Within r2SCAN+rVV10, acetic acid adsorbed on Ir(111), with a quarter layer of O in fcc hollows (2×2) (coverage 0.98 per nm², intact) (remark: not checked against measurements; at best metastable, as a reacted form is lower in r2SCAN+rVV10) is found to have an E_ads (negative for stable adsorption) of -1.22 eV.

Measurements on YRh2Ge2 (I4/mmm) find a = 4.103, c = 10.207 Å (CeAl2Ga2 type). Within r2SCAN, YRh2Ge2 (I4/mmm) is found to have a lattice parameter a of 4.110 Å and a unit cell dimension c of 10.298 Å.

Within r2SCAN+rVV10//rev-vdW-DF2, surface decomposition of CH3I* to CH3* + I* on the Al termination of θ-CuAl2(001) (remark: not checked against measurements) is found to have a ΔE_rxn (species adsorbed separately) of -1.85 eV.

Within r2SCAN+rVV10, GaEt3 adsorbed on bare CoSi2(111), ending in a Si-Co-Si trilayer (coverage 0.91 per nm², reacted: split into GaC4H10 (on Co and Si) and C2H5 (on Si), 1 Ga-C bond opened) (remark: not checked against measurements; other products may be lower) is found to have a reactive chemisorption energy, gas-phase reference (negative = exothermic) of -2.60 eV.